First-principles data

HfTiZr<sub>2</sub>Se<sub>2</sub>Te<sub>6</sub> [P1, triclinic] by HSE06+D3(BJ) (remark: doubtful: it includes the strain energy of another functional's geometry) -> energy of mixing from HfZrSeTe3 and TiZrSeTe3 in the Cm structure 4.548 meV/atom